Simulation summary

Formula & Case & Functional & Remark & log10 of the relative uptake rate on Ru(0001) versus Al$_2$O$_3$ at 150 °C & log10 of the relative uptake rate on Ru(0001) versus Al$_2$O$_3$ at 250 °C & log10 of the relative uptake rate on Ru(0001) versus Al$_2$O$_3$ at 350 °C \\
\hline
clean ruthenium (0001) versus OH-terminated amorphous Al$_2$O$_3$ (7.2 OH/nm²) & initial uptake of bis(ethylcyclopentadienyl)ruthenium after the inhibitor 3-hexyne (100 Pa; a layer with a one-molecule gap in each cell wherever it stays), P$_{prec}$ = 10 Pa & transition-state theory on r2SCAN+rVV10 (no better than guessing on published processes) & this method missed its lab check on sticking probabilities; first steps on ideal surfaces, not a film's selectivity; one patch of a glass that a learned potential made; the slab has a lower form; this approach missed its lab check on selectivity; uptake on Ru(0001) is rough & 13.3 & 10.8 & 9.3 \\